Simulation summary

[r2SCAN+rVV10 on rescaled r2SCAN geometries] orthorhombic nickel monosilicide (#62), fluorine trapped by the silicon vacancy (remark: not checked against measurements): log10 of the vacancy-to-host-atom ratio at which half of the fluorine is trapped at 100 °C = -34.5, log10 of the vacancy-to-host-atom ratio at which half of the fluorine is trapped at 400 °C = -19.2, log10 of the vacancy-to-host-atom ratio at which half of the fluorine is trapped at 800 °C = -12.1
[RPBE on rescaled r2SCAN geometries] trigonal tantalum heminitride (#162), fluorine trapped by the tantalum vacancy (remark: not checked against measurements): log10 of the vacancy-to-host-atom ratio at which half of the fluorine is trapped at 100 °C = -35.3, log10 of the vacancy-to-host-atom ratio at which half of the fluorine is trapped at 400 °C = -19.8, log10 of the vacancy-to-host-atom ratio at which half of the fluorine is trapped at 800 °C = -12.7